compound & space group & system & experiment & method & remark & result \\
\hline
TaTi3Ru2Rh2Co4Al4 & Fmm2, orthorhombic & - & - & DFT (PBEsol) & - & average DOS within approximately ±0.4 eV of the Fermi level 0.685 states/eV per atom; mixing enthalpy with respect to P-4m2 Ti2RuRhCo2Al2 and P-4m2 Ta2RuRhCo2Al2 0.340 meV/atom \\
Fe4Pt5Ni4 & P-1, triclinic & neutral point defect Ni_{Pt} (next to 4 Fe and 8 Pt), 26-atom cell, chemical potentials of the pure elements & - & r²SCAN+rVV10 & doubtful: it includes the strain energy of another functional's geometry & defect formation energy 0.2 eV \\
Ca3IrIn3Ge2 & P31m, trigonal & point defect Si_{Ge}, on 1 of 6 sublattice sites & - & BEEF-vdW & - & average DOS within approximately ±0.4 eV of the Fermi level 0.528 states/eV per atom \\
Ag2MoBr6 & R-3 & sheet, 1 layer & - & DFT-LDA & - & average DOS within approximately ±0.2 eV of the Fermi level 0.620 states/eV per atom; spin polarization around the Fermi energy 99.43 %; maximum site-projected spin moment 1.678 Bohr magnetons \\
YFe2BSi & I4mm, tetragonal & neutral point defect Si_{B}, 25-atom supercell & - & r2SCAN meta-GGA & - & average outward relaxation of the first-neighbor shell around the defect 0.170 Å; largest host-atom relaxation distance 0.171 Å \\
KNa2AsS4 & I-42m, tetragonal & neutral point defect As_{Na}, 32-atom cell, chemical potentials of the pure elements & - & HSE06 hybrid DFT & doubtful: it includes the strain energy of another functional's geometry & defect formation energy 4.0 eV \\
tin(IV) sulfide & I41/amd, tetragonal & point defect C_{S}, on 1 of 16 sublattice sites & undoped SnS2 (CdI2 type, P-3m1): band gap 2.21 eV (single crystal, 300 K, indirect, allowed transitions, optical absorption) & DD-RSH-CAM & - & calculated largest eigenvalue gap in the neighborhood of the Fermi level 1.730 eV; calculated gap between the highest occupied and lowest unoccupied levels 1.730 eV \\
Na2TiO3 & - & (001)-cut slab, ~8 Å thick, outermost Na replaced by K & - & optB86b-vdW & - & electron affinity (EA) 1.5 eV \\
FePd3 (100) & I4/mmm, tetragonal & 7.7 Å thick & - & r2SCAN meta-GGA & - & net magnetization 1.1 μB/atom \\
InSeS & Cm, monoclinic & - & - & r²SCAN+D3(BJ) & - & bulk modulus 35 GPa \\
Mn2FeCo & Pmm2, orthorhombic & point defect Re_{Mn} (next to 2 Co, 4 Fe and 6 Mn), on 1 of 16 sublattice sites & - & r2SCAN meta-GGA & doubtful: the reference from which the result counts may be unsound & substitutional energy -0.3 eV \\
CsTaSBr4 & C2 & (100) surface, 5.6 Å film & - & HSE06 hybrid DFT & - & calculated band gap 3.2 eV \\
CsRbCd2SbAs & Imm2, orthorhombic & - & - & r²SCAN+SOC & - & ΔE_f -0.5 eV per atom \\
Nb3W13 & Amm2, orthorhombic & - & - & r2SCAN meta-GGA & - & mean atomic volume 16 A^3/atom \\
YMo4Cu3O12 & Im-3, cubic & - & - & HSE03 & - & calculated band gap 0.0 eV \\
SrNi2In2 & - & (001)-cut slab, approximately 10 Å thick, indexed in the ordered unit cell, with Tl on the outermost In sites & - & mBEEF & - & calculated band gap 0.0 eV \\
AlGa3Se6 & Cm, monoclinic & - & - & r2SCAN meta-GGA & - & ΔE_f -0.8 eV per atom \\
CaGa2O4 & Fd-3m & Na substituting for Ca, 1 in 4 & - & HSE06 hybrid DFT & doubtful: it includes the strain energy of another functional's geometry & substitutional energy 5.2 eV \\
Ta2WMo & P4/mmm & (110) surface, 4.5 Å film & - & WC & - & average DOS within approximately ±0.2 eV of the Fermi level 1.301 states/eV per atom \\
LaNiGe2 & Cmcm, orthorhombic & - & - & r²SCAN+rVV10 & - & mean atomic volume 19 A^3/atom \\
Au7AgIn2Sb2 & C2/m, monoclinic & point defect Bi_{Sb}, on 1 of 4 sublattice sites & - & r2SCAN meta-GGA & - & average DOS within approximately ±0.4 eV of the Fermi level 0.396 states/eV per atom \\
Rb2NaCrCl6 & Fm-3m, cubic & point defect Zn_{Cr}, on 1 of 4 sublattice sites & - & DFT (PBEsol) & - & a 10.09 Å; average distance from the impurity site to the 6 nearest atoms 2.438 Å; relative change in volume per atom 1.095 % \\
Ba3Sr3Ca8 & P-1 & neutral Ba-on-Ca antisite (next to 4 Ba, 6 Ca and 2 Sr), 28-atom cell, from the pure elements & - & DFT (PBEsol) & - & defect formation energy 0.1 eV \\
CaAg3Ga2 & P6/mmm, hexagonal & neutral point defect Va_{Ga}, 36-atom cell, chemical potentials of the pure elements & - & optB88-vdW & doubtful: it includes the strain energy of another functional's geometry & defect formation energy 0.4 eV \\
chalcopyrite silver indium diselenide & I-42d, tetragonal & vanadium-for-In substitution, on 1 of 8 sublattice sites & - & r2SCAN meta-GGA & - & net spin magnetization integrated over the cell 2 Bohr magnetons; maximum site-projected spin moment 1.882 Bohr magnetons \\
CaPuO4 & R-3m & (11-20) surface, 3.8 Å film & - & DFT (PBEsol) & - & calculated band gap 0.2 eV \\
FeAlSi & I4mm, tetragonal & - & - & DFT-LDA & - & average DOS within approximately ±0.4 eV of the Fermi level 0.384 states/eV per atom; spin polarization around the Fermi energy -8.86 %; maximum site-projected spin moment 1.041 Bohr magnetons \\
Cs2CuMnCl6 & I4/mmm & - & - & M06-SX & doubtful & net magnetization 0.4 μB/atom \\
BiInTe3 & P21/m, monoclinic & 2D form, 2-layer stack & - & rVV10 & - & cleavage energy 0.3 J/m^2 \\
U2Ir2Sn (100) & P4/mbm, tetragonal & 3.8 Å thick & - & DFT-LDA & - & net magnetization 0.7 μB/atom \\
Lu2Au2In & P4/mbm & (100) surface, 7.7 Å film & - & r²SCAN+SOC & - & specific surface energy 1.4 J/m^2 \\
Ti6Pb2O & P-3m1 & - & - & DFT-LDA & doubtful: it includes the strain energy of another functional's geometry & ΔE_f -0.9 eV per atom \\